Simulation summary

crystal, method, remark, "total Fermi surface area, summed over both spins [Å⁻²]", mean Fermi velocity v_F [×10⁵ m/s], "g(E_F), electronic density of states per atom at the Fermi level [states/(eV atom)]"
CoPtO₂ delafossite, GGA-PBEsol, not checked against measurements, 14.9, 9.05, 0.122